DFT results

orthorhombic TiSn2 intermetallic in Fddd, no. 70 | r2SCAN meta-GGA | permittivity at 633 nm (ε1): 0.61 | permittivity at 633 nm (ε2): 20
rhombohedral YBiO3 (yttrium bismuth oxide) in R3c, no. 161 | r2SCAN meta-GGA | gap slope with pressure: -22.1 meV/GPa | computed gap slope with log volume: 1.01 eV | computed least direct gap slope with log volume: 1.70 eV | hydrostatic bulk modulus: 45.9 GPa
SnBiSb2 in R-3m | r²SCAN+rVV10 | states at the Fermi level: 0.50 per eV per atom
triclinic C13H14BClN4O4 in P-1, no. 2 | r²SCAN+rVV10 | hole mass (at 13° from a): 9.0 m_e | hole mass (at 13° from the normal to the ab plane): 23 m_e
tetragonal Hf5In4Al intermetallic in P4/mmm, no. 123 | r2SCAN meta-GGA | interband ε2 (0.5 eV): 63 | interband ε2 (0.75 eV): 23 | interband ε2 (1 eV): 15 | interband ε2 (1.25 eV): 16 | interband ε2 (1.5 eV): 20 | interband ε2 (2 eV): 17
hexagonal Hf3Ir2Ga3 intermetallic in P-62m, no. 189 | r2SCAN meta-GGA | computed band gap: 0.00 eV
Ni2VSe4 in P-42m | r²SCAN+rVV10 | log moment slope with log volume: 0.67 | hydrostatic bulk modulus: 23.4 GPa
BaPb(SO4)2 in Pmc21 | r2SCAN meta-GGA | mean Bader basin volume (Ba): 22.8 Å³ | mean Bader basin volume (Pb): 20.9 Å³ | mean Bader basin volume (S): 3.4 Å³ | mean Bader basin volume (O): 14.4 Å³